Calculated properties

[r²SCAN+D3(BJ)] Ag2CdSiS2Se2 (C2): electron band mass = 0.17 m_e
[PBEsol] O8Si3Sn (#71), uniaxial strain ε = -1.5% along [100]: electron band mass = 0.35 m_e